Simulation summary

Task: estimate the RPBE//r2SCAN+rVV10 result for the removal of one surface atom as H2O(g) on OH-bearing a-InGaZnO4 + 0.9 HF(ads)/nm² in a rearranged geometry (lateral cell area of 1.16 nm²) (remark: not checked against measurements; an upper bound; one patch of a glass that a learned potential made).
Answer: E_rem, lowest value among the sites found, any ligands sourced from the surface 1.00 eV

Task: estimate the r2SCAN ΔSCF on r2SCAN+rVV10 geometries result for a C atom (in C3H6O; bonded to 3 H and C; 0.2 Å above the adsorbate-free surface's top heavy atom) of reacted acetone (inserted into a surface Si-O bond) on surface of dried amorphous SiO2, with exposed Si atoms under strain and 1.4 free OH per square nanometre (adsorption density 0.69 nm⁻²) (remark: not checked against measurements; one small patch, and a learned potential made the glass; the surface is metastable, as it has a lower form; other products may be lower).
Answer: core-level C 1s binding-energy shift (relative to C bonded to 3 H and C in gaseous acetone) -0.58 eV, initial-state part of the C 1s shift (relative to C bonded to 3 H and C in gaseous acetone) 0.34 eV and final-state (screening) part of the C 1s shift (relative to C bonded to 3 H and C in gaseous acetone) -0.92 eV

Q: What does ωB97M-V//r2SCAN+rVV10 give for the reaction [C4H10N]* + Hf(NMe2)4 → NMe2* + [C4H10N]Hf(NMe2)3 (Hf(NMe2)4 = tetrakis(dimethylamido)hafnium) at a full inhibitor layer of butylamine (bound by BuNH2 + OH* → C4H10N* + H2O; 4.2 per nm²), less one molecule per cell, on non-crystalline HfO2 with 6.7 surface OH groups per square nanometer (lateral cell area: 1.19 nm²) (remark: not checked against measurements; one patch of a glass that a learned potential made)?
A: The reaction energy from the separated reactants to the separated products is 0.41 eV.

Task: estimate the optB88-vdW//rev-vdW-DF2 result for the elementary step CH2CHC(C)O* + * → CHCHC(C)O* + H* on Ru(10-15) (remark: not checked against measurements).
Answer: reaction energy at infinite separation of the adsorbed species 0.21 eV

Task: estimate the rev-vdW-DF2//r2SCAN+rVV10 result for the reaction PH3(g) + Cl* → PH2* + HCl(g) (exchange with a surface group; the two bonds swap partners) at a surface Si atom that is rebonded to a step on Si(001)-(2×1)-Cl surface with SB steps (rebonded) (4.73 nm² slab cell) (remark: not checked against measurements; includes a rearrangement after desorption).
Answer: product desorption energy -0.11 eV